| Formula | System | Theory | Result |
|---|---|---|---|
| the reaction CCHCHCHCHC* → CCHCHCCHC* + H* on Ru(10-11) | - | harmonic transition-state theory on RPBE//rev-vdW-DF2 | log10 k_fwd (s⁻¹) at 200 °C 11.3; log10 k_fwd (s⁻¹) at 300 °C 11.7; log10 k_fwd (s⁻¹) at 400 °C 11.9; log10(k_rev/s⁻¹) at 300 °C, per site at unit coverages 6.8 |
| elementary step acac* + H2O* -> Hacac* + OH* on the Mo(321) surface | Hacac: acetylacetone (enol), acac: acetylacetonate | harmonic transition-state theory on RPBE//rev-vdW-DF2 | log10 k_fwd (s⁻¹ per site, unit coverages) at 200 °C 6.8; log10 k_fwd (s⁻¹ per site, unit coverages) at 300 °C 7.7; log10 k_fwd (s⁻¹ per site, unit coverages) at 400 °C 8.3; log10(k_rev/s⁻¹) at 300 °C, per site at unit coverages 2.6 |